Simulation summary

Within r2SCAN+rVV10, the reaction Hf(OiPr)4 → Hf(OiPr)3* + OiPr* (Hf(OiPr)4 = tetraisopropoxohafnium) at a full inhibitor layer of acetic acid (bound by AcOH → C2H3O2* + ½ H2; 6.7 per nm²), less one molecule per cell, on clean Cu(111) surface (1.48 nm² cell) (remark: not checked against measurements; the inhibitors move aside, over an unknown barrier) is found to have an ETS − E(separated reactants) of 0.08 eV, an activation barrier relative to the adsorbed state of 0.99 eV, an increase in TS energy caused by the inhibitor, relative to the uninhibited surface, each at its best site of 1.52 eV and a ΔE, separated reactants → adsorbed products of -0.15 eV.
The reaction Ta(NMe2)5 → Ta(NMe2)4* + NMe2* (Ta(NMe2)5 = pentakis(dimethylamido)tantalum) at a full inhibitor layer of aniline (bound by aniline → C6H6N* + ½ H2; 2.7 per nm²) on clean W(110) surface (1.48 nm² cell) was studied in r2SCAN+rVV10 (remark: not checked against measurements; a product has no bond to the surface, and might desorb), where its ΔE, separated reactants → adsorbed products equals 0.26 eV.
The reaction O-H* + Hf(NMe2)4 → O-Hf(NMe2)3* + HNMe2 (Hf(NMe2)4 = tetrakis(dimethylamido)hafnium) at a full inhibitor layer of aniline (bound by aniline → C6H6N* + H*; 1.4 per nm²) on dehydrated a-SiO2 (1.4 free OH nm⁻², strained and exposed Si) (1.45 nm² cell) was studied in optB88-vdW//r2SCAN+rVV10 (remark: not checked against measurements; one patch of a glass that a learned potential made; the slab has a lower form), where its ΔE, separated reactants → adsorbed products equals -1.92 eV and its overall energy change of reaction from isolated reactants to isolated products equals -1.67 eV.
Tricarbonyl(trimethylenemethane)ruthenium adsorbed on a full inhibitor layer of CF3C2H4SH (bound by CF3C2H4SH → C3H4SF3* + ½ H2; 5.7 per nm²), less one molecule per cell, on clean Ru(0001) surface (1.57 nm² cell) was studied in r2SCAN+rVV10 (remark: not checked against measurements; the reference layer relaxed to a lower form), where its E_ads of the molecule (negative = bound) equals -0.70 eV.
Within transition-state theory on r2SCAN+rVV10, the reaction [C6H5N]H* + Ru(EtCp)2 → [C6H5N]Ru(EtCp)* + EtCpH (Ru(EtCp)2 = bis(ethylcyclopentadienyl)ruthenium) at a full inhibitor layer of aniline (bound by aniline → C6H6N* + H*; 2.7 per nm²), less one molecule per cell, on clean a-Al2O3 surface (1.11 nm² cell, gas at 10 Pa) (remark: not checked against measurements; crowded by its periodic images; one patch of a glass that a learned potential made; with estimated vibrations) is found to have an Ea(from adsorbed state, 250 °C) in the Arrhenius rate law of 3.66 eV, a log10 of the frequency factor for reaction of the adsorbed molecule in s⁻¹ at 250 °C of 13.7 and a decadic logarithm of the rate coefficient in s⁻¹ for reaction out of the adsorbed state at 250 °C of -21.6.
Within transition-state theory on rev-vdW-DF2//r2SCAN+rVV10, the reaction Mo(CO)6 → Mo(CO)5* + CO* at a full inhibitor layer of 1-octanethiol (bound by OctSH → C8H17S* + ½ H2; 5.6 per nm²) on clean (100) surface of TiN (1.78 nm² cell, gas at 10 Pa) (remark: not checked against measurements; from a constrained structure, not a true saddle; other bonds change too; the final products' energy is unknown; with estimated vibrations) is found to have a log10 of the net rate per site in s⁻¹ at 150 °C, ignoring competing reactions of -106.1, a log10 of the net rate per site in s⁻¹ at 250 °C, ignoring competing reactions of -86.2 and a log10 of the net rate per site in s⁻¹ at 350 °C, ignoring competing reactions of -72.6.
Within r2SCAN+rVV10, HfCl4 adsorbed on a full inhibitor layer of butylphosphonic acid (bound by BuPO3H2 → PC4H10O3* + ½ H2; 4.8 per nm²), less one molecule per cell, on bare Pt(111) (1.67 nm² cell) (remark: the reference layer relaxed to a lower form) is found to have a nearest-neighbour distance from the molecule's Cl to inhibitor H of 2.14 Å, a nearest-neighbour distance from the molecule's Hf to inhibitor O of 2.00 Å, a Hf height of the precursor above the pristine layer's top heavy atom of -1.3 Å and a Q_Bader(adsorbate) of -0.17 e.
Within transition-state theory on optB88-vdW//r2SCAN+rVV10 (no better than guessing on published processes), the initial uptake of tetrakis(tert-butoxo)hafnium with no inhibitor on bare Cu(111) versus amorphous InGaZnO4 with 6.9 OH per nm² (precursor at 10 Pa) (remark: r2SCAN+rVV10 missed its lab check on sticking probabilities; first steps on ideal surfaces, not a film's selectivity; one patch of a glass that a learned potential made; the slab has a lower form; this approach missed its lab check on selectivity; uptake on InGaZnO4 may be too high) is found to have a log10 of the ratio of the uptake rate on Cu(111) to that on InGaZnO4 at 150 °C of -0.5.
Tetrakis(ethylmethylamido)hafnium adsorbed on bare NiSi(010), in the setting Pnma, whose b is the shortest axis (2.26 nm² cell) was studied in rev-vdW-DF2//r2SCAN+rVV10 (remark: not checked against measurements; the slab has a lower form), where its E_ads of the molecule (negative = bound) equals -2.54 eV.
The reaction N-H* + Hf(OtBu)4 → N-Hf(OtBu)3* + tBuOH (Hf(OtBu)4 = tetrakis(tert-butoxo)hafnium) on a-Si2N2O (NH2: 1.7 nm⁻², OH: 3.4 nm⁻², NH: 3.4 nm⁻²) (1.18 nm² cell, gas at 10 Pa) was studied in transition-state theory on r2SCAN+rVV10 (remark: this method missed its lab check on sticking probabilities; a lower, reacted state exists; crowded by its periodic images; its edge-sharing tetrahedra may be unusually reactive; one patch of a glass that a learned potential made; the slab has a lower form; with estimated vibrations), where its log10 of the frequency factor for reaction of the adsorbed molecule in s⁻¹ at 250 °C equals 12.7 and its decadic logarithm of the rate coefficient in s⁻¹ for reaction out of the adsorbed state at 250 °C equals 6.9.
Within transition-state theory on r2SCAN+rVV10, MoOCl4 adsorbed on clean (100) surface of TiC (1.21 nm² cell, gas at 10 Pa) (remark: not checked against measurements) is found to have a common logarithm of the fraction of sites occupied by the intact molecule at equilibrium at 250 °C, disregarding reactions of 0.0.
Within r2SCAN+rVV10, the reaction O-H* + Hf(OiPr)4 → O-Hf(OiPr)3* + iPrOH (Hf(OiPr)4 = tetraisopropoxohafnium) at a full inhibitor layer of (dimethylamino)trimethylsilane (bound by SiMe3(NMe2) + H* → SiC3H9* + C2H7N; 2.5 per nm²), less one molecule per cell, on OH-terminated amorphous HfO2 (6.7 OH nm⁻²) (1.19 nm² cell) (remark: not checked against measurements; one patch of a glass that a learned potential made) is found to have an ETS − E(separated reactants) of -1.19 eV, an activation barrier relative to the adsorbed state of 0.04 eV, an increase in TS energy caused by the inhibitor, relative to the uninhibited surface, each at its best site of 1.49 eV, a ΔE, separated reactants → adsorbed products of -1.37 eV and an overall energy change of reaction from isolated reactants to isolated products of -0.78 eV.
MoF6 adsorbed on a full inhibitor layer of ethanol (bound by EtOH → C2H5O* + ½ H2; 5.9 per nm²) on clean Mo(110) surface (1.54 nm² cell) was studied in transition-state theory on optB88-vdW//r2SCAN+rVV10 (remark: not checked against measurements; the adsorbed precursor is ionized, so this holds only at about one per cell; with estimated vibrations), where its activation energy of non-dissociative desorption at 400 °C (Arrhenius) equals 2.10 eV, its log10(k_des/s⁻¹) for molecular desorption at 250 °C equals -4.9, its log10(k_des/s⁻¹) for molecular desorption at 400 °C equals -0.4 and its log10(k_des/s⁻¹) for molecular desorption at 550 °C equals 2.4.
Within HSE06-D3(BJ)//r2SCAN+rVV10, H2 adsorbed on hydroxylated monoclinic ZrO2(-111), with 4.5 bridging OH per nm², carrying the product of O-H* + MoO2(acac)2 → O-MoO2(acac)* + Hacac (1.33 nm² cell) (remark: not checked against measurements) is found to have an E_ads of the molecule (negative = bound) of -0.19 eV.
The reaction Ru(dmbd)(CO)3 → Ru(dmbd)(CO)2* + CO (Ru(dmbd)(CO)3 = tricarbonyl(2,3-dimethylbutadiene)ruthenium) on β-Si3N4(0001) terminated with 6.0 Cl/nm² and 6.0 NH/nm² (1.50 nm² cell) was studied in optB88-vdW//r2SCAN+rVV10 (remark: r2SCAN+rVV10 missed its lab check on barriers), where its activation barrier relative to the adsorbed state equals 1.56 eV and its ETS − E(separated reactants) equals 0.95 eV.
Tricarbonyl(trimethylenemethane)ruthenium adsorbed on a full inhibitor layer of bis(dimethylamino)dimethylsilane (bound by SiMe2(NMe2)2 + H* → SiC4H12N* + C2H7N; 2.0 per nm²), less one molecule per cell, on amorphous MoO3 with 4.1 OH per nm² (a model of molybdenum's native oxide) (1.46 nm² cell) was studied in HSE06-D3(BJ)//r2SCAN+rVV10 (remark: not checked against measurements; one patch of a glass that a learned potential made; the reference layer relaxed to a lower form), where its E_ads of the molecule (negative = bound) equals -0.97 eV.
The reaction aniline → NHPh* + H* (by N-H scission) on Ge(100)-(2×1), with one H on each dimer atom (1.28 nm² cell) was studied in ωB97M-V//r2SCAN+rVV10 (remark: r2SCAN+rVV10 missed its lab check on barriers), where its activation barrier relative to the adsorbed state equals 1.20 eV and its ETS − E(separated reactants) equals 0.74 eV.
H2 adsorbed on a full inhibitor layer of ethanol (bound by EtOH + OH* → C2H5O* + H2O; 4.7 per nm²) on OH-terminated amorphous Ta2O5 (4.7 OH nm⁻²) (1.27 nm² cell) was studied in r2SCAN+rVV10 (remark: one patch of a glass that a learned potential made; the slab has a lower form), where its change in the cell's dipole moment on adsorption (positive if its positive end points outward) equals -0.02 e Å, its zero-point energy (ZPE) contribution to the adsorption energy equals 0.05 eV and its ΔS_ads (harmonic, 250 °C, 1 bar) equals -72 J/(mol K).
The reaction HfCp2Cl2 → Hf(C5H5)2Cl* + Cl* (HfCp2Cl2 = dichlorobis(cyclopentadienyl)hafnium) on clean Co(0001) surface (0.84 nm² cell) was studied in RPBE//r2SCAN+rVV10 (remark: not checked against measurements), where its reaction energy from the separated reactants to the adsorbed products, with the surface annealed equals 0.98 eV.
The reaction MoO2Cl2 → MoO2Cl* + Cl* at a full inhibitor layer of (dimethylamino)trimethylsilane (bound by SiMe3(NMe2) → SiC5H14N* + ½ H2; 1.9 per nm²) on clean distorted cubic-phase TaN(100) (1.54 nm² cell, gas at 10 Pa) was studied in transition-state theory on optB88-vdW//r2SCAN+rVV10 (remark: not checked against measurements; an unconfirmed saddle; its electronic state is in doubt; the ideal slab's distortion is peculiar to this cell; with estimated vibrations), where its decadic logarithm of the rate coefficient in s⁻¹ for reaction out of the adsorbed state at 400 °C equals 12.4, its log kb (base 10, backward reaction, s⁻¹) at 400 °C equals 10.4 and its log₁₀ of the forward reaction rate per surface site (s⁻¹) at 400 °C, back reaction ignored equals 4.2.
H2 adsorbed on a full inhibitor layer of butanethiol (bound by BuSH → C4H9S* + H*; 5.1 per nm²) on bare C54 TiSi2(001) surface (1.57 nm² cell) was studied in RPBE//r2SCAN+rVV10 (remark: r2SCAN+rVV10 missed its lab check on layers' densities and losses; the slab has a lower form), where its E_ads of the molecule (negative = bound) equals 0.01 eV.
The reaction Ru(EtCp)2 → Ru(EtCp)* + EtCp* (with further changes of bonds, opening one of the surface's Si-Ge bonds; Ru(EtCp)2 = bis(ethylcyclopentadienyl)ruthenium) on Si-OH/Ge-H-terminated Si0.5Ge0.5(100), every dimer having OH on its Si and H on its Ge, on alternate sides of the row (1.22 nm² cell) was studied in r2SCAN+rVV10 (remark: this method missed its lab check on barriers; a higher saddle may lie on the way; one random arrangement of the alloy), where its activation barrier relative to the adsorbed state equals 3.41 eV and its ETS − E(separated reactants) equals 2.42 eV.
Within transition-state theory on r2SCAN+rVV10 (no better than guessing on published processes), the initial uptake of dicarbonyl(cyclopentadienyl)cobalt with no inhibitor on TiN(111) bearing a full monolayer of O on the next N sites, one third of them capped with H, vs. amorphous SiO2 at 4.1 OH/nm² (precursor at 10 Pa) (remark: this method missed its lab check on sticking probabilities; first steps on ideal surfaces, not a film's selectivity; one patch of a glass that a learned potential made; the slab has a lower form; this approach missed its lab check on selectivity; uptake on SiO2 may be too low; uptake on oxidised TiN is rough) is found to have a log₁₀(r(oxidised TiN)/r(SiO2)), T = 150 °C of 11.8, a log₁₀(r(oxidised TiN)/r(SiO2)), T = 250 °C of 10.2 and a log₁₀(r(oxidised TiN)/r(SiO2)), T = 350 °C of 8.8.
Within transition-state theory on rev-vdW-DF2//r2SCAN+rVV10, the reaction Hf(NMe2)4 → C8H23HfN4* + H* (by C-H scission, on the surface's metal atoms; Hf(NMe2)4 = tetrakis(dimethylamido)hafnium) on bare β-Mo2N(001) (1.44 nm² cell, gas at 10 Pa) (remark: this method missed its lab check on sticking probabilities; assumes that the H is carried off; its electronic state is in doubt; r2SCAN+rVV10's magnetism here may be an artefact; the slab has a lower form) is found to have a log10 of the net rate per site in s⁻¹ at 150 °C, ignoring competing reactions of 4.1, a log10 of the net rate per site in s⁻¹ at 250 °C, ignoring competing reactions of 4.1, a log10 of the net rate per site in s⁻¹ at 350 °C, ignoring competing reactions of 4.0 and a log10 of the net rate per site in s⁻¹ at 450 °C, ignoring competing reactions of 4.0.